First-principles data

Li1 Pb1 Rh1 Ti1 (space group F-43m) / DFT-r2SCAN / density 9.424 g/cm³ / mean distance to the nearest neighbour 2.754 Å / lattice constant a 6.360 Å / mean distance from the Pb site to its 8 nearest neighbours 2.754 Å
Al1 Ga1 Zr1 (space group P4/nmm) / DFT-PBEsol (remark: without LO-TO splitting) / highest zone-center phonon frequency 324 cm-1
PtPdSe4 (space group P21/c) / optB88-vdW (remark: doubtful: the gap is so narrow that the bands may be crossed or inverted) / calculated band gap 0.11 eV
Al4 B1 P5 (space group R3m) / PET-OMAD-S (machine-learned potential) / elastic constant C44 41.62 GPa / Poisson's ratio (Hill average) 0.281 / Vickers hardness (empirical estimate) 6.985 GPa / longitudinal speed of sound in a polycrystal 7.897 km/s / transverse speed of sound in a polycrystal 4.359 km/s / elastic Debye temperature 545.2 K